DFT results

DFT-HSE06 gives a Zn atom (bonded to 4 O at 1.94 to 2.05 Å; 2.9 Å from the defect's centre; 0.3 Å into the amorphous InGaZnO4 from the interface) at C on O's site with added H (charge +7; 2.8 Å into the amorphous InGaZnO4 from the interface) in a stack of a-Al2O3/a-InGaZnO4 stack (remark: one small model of the interface; includes a wider rearrangement of the stack; an unsure alignment; atoms move off their sites) a q_IAO(Zn) in the ground state of 1.58 e.
DFT-HSE06 gives a Zn atom (bonded to 4 O at 1.94 to 2.19 Å; 2.5 Å from the defect's centre; 1.1 Å into the amorphous InGaZn4O7 from the interface) at an O vacancy with added H (charge +3; 1.0 Å into the amorphous HfO2 from the interface) in a stack of a-HfO2/a-InGaZn4O7 stack (remark: one small model of the interface; includes a wider rearrangement of the stack; atoms move off their sites; the passivant doesn't stay bonded at the defect) a q_IAO(Zn) in the ground state of 1.49 e.